First-principles data

DFT-r2SCAN gives Ru3Zn2Si (Cmmm) (on the lattice of Ru3Al2Si) a lowest zone-centre optic mode frequency (negative when imaginary) of 67.73 cm-1.

DFT-r2SCAN gives Al2 Ga1 Ge1 La2 (P-6m2) (biaxial ε∥ = +1%, (0001) plane) (remark: without LO-TO splitting) a maximum zone-center phonon frequency (no LO-TO splitting) of 333 cm-1.

DFT-HSE06 gives HgPb2I3Cl (Cm) (remark: doubtful: it relaxed to a cell whose proportions differ from the given one's by over 8%) an effective mass of electrons of 0.44 m₀.

PET-MAD-S 1.6 (machine-learned potential) predicts that Zn2SnSiN4 (I-4) has a B0 of 171 GPa.

HISS predicts that In5 P1 Sb4 (R3m) (biaxial ε∥ = -3%, (0001) plane) has an elastic strain energy of 21.20 meV per atom and a direction-averaged in-plane stress σip (positive for tension) of -3.638 GPa.

MACE-MPA-0 (machine-learned potential) gives Al2 Ga1 N3 (Immm) (biaxial ε∥ = -1.5%, (010) plane) an elastic strain energy of 4.506 meV per atom and a direction-averaged in-plane stress σip (positive for tension) of -5.686 GPa.

rVV10 gives F1 Ga1 Se1 (R3m) (under 6 GPa pressure) an average volume per atom of 19.1 A^3/atom.

DFT-HSE06 predicts that Al1 As2 Ga5 Sb4 (P3m1) (using the Ga5AlP2Sb4 cell parameters) has a theoretical band gap of 0.34 eV.

r2SCAN-L gives Hf1 La1 Mg6 (P4/mmm) a formation energy of 0.03 eV/atom.

DFT-r2SCAN predicts that Nb1 Ru3 Ta2 Ti3 V3 (Cmm2) has a density of 9.626 g/cm³, a mean nearest-neighbor separation of 2.690 Å, a unit-cell edge length a of 4.373 Å, a b lattice parameter of 13.12 Å, a c lattice constant of 6.342 Å and an average V-site bond length (8 nearest neighbors) of 2.705 Å.

B1WC gives Al2 As1 In1 P2 (P3m1) (+4.5% biaxial strain in (10-10), no Poisson relaxation) a theoretical band gap of 1.19 eV.

DFT-HSE06 gives MgZn6O7 (R3m) a theoretical band gap of 2.60 eV.

PET-OMAD-S (machine-learned potential) predicts that Hf1 Pt1 S8 Sn2 (C2/m) (+3% biaxial strain in (100), no Poisson relaxation) has a lowest zone-centre optic mode frequency (negative when imaginary) of -39.98 cm-1.

HSE12 predicts that Na2Pb2S3 (C2/m) (+0.75% uniaxial strain along [001]) has a theoretical minimum direct band gap of 2.311 eV.

MACE-MPA-0 (machine-learned potential) gives Ca2 La1 Nb1 O6 (R3) a Hill-averaged shear modulus GH of 46.44 GPa, a Young's modulus (Voigt–Reuss–Hill average) of 122.1 GPa, a second-order elastic constant C11 of 195.3 GPa, a second-order elastic constant C12 of 92.96 GPa, a second-order elastic constant C13 of 70.82 GPa and a second-order elastic constant C33 of 146.4 GPa.

MACE-MPA-0 (machine-learned potential) gives Si2 Ta2 Ti1 Zr1 (Cm) an average volume per atom of 16.8 A^3/atom.

DFT-r2SCAN predicts that Al3 Ta1 Ti2 (Cmmm) has a D(E) averaged from about 0.2 eV below to about 0.2 eV above EF of 0.597 states/eV per atom, an isotropically averaged Drude plasma energy of 5.030 eV and a ρ × λ (directional average) of 10.49 10⁻¹⁶ Ω m².

PET-OMAD-S (machine-learned potential) predicts that Mg1 Se4 Te1 Zn4 (Cm) has a lowest zone-centre optic mode frequency (negative when imaginary) of 48.62 cm-1.

optB88-vdW predicts that Ag1 In3 Sb2 Te2 (P-4m2) (remark: without LO-TO splitting) has a maximum zone-center phonon frequency (no LO-TO splitting) of 170 cm-1.

DFT-PBEsol predicts that B1 Cr2 In1 (P63/mmc) (using the Cr2AlB cell parameters) has a net spin moment of 0.05 μB per atom.

sX-LDA predicts that H6 K2 Pd1 (Fm-3m) has a theoretical minimum direct band gap of 3.773 eV.

DFT (LDA) gives Ba3 Bi2 (R-3) (remark: doubtful: it includes the strain energy of another functional's geometry) a formation energy of -0.97 eV/atom.

DFT-r2SCAN predicts that Al1 Ga1 N3 Sc1 (I4mm) (uniaxial strain ε = -1.6% along [001]) has an average volume per atom of 9.8 A^3/atom.

HISS predicts that Ag1 Cu1 F6 (P312) (+3.6% shear, axes [11-20] and [1-100]) has a lowest zone-centre optic mode frequency (negative when imaginary) of 148.0 cm-1.